compound	space group	functional	density of states within about 0.2 eV of the Fermi level [states/eV per atom]
PdNi3S4	No. 215	DFT (PBEsol)	0.913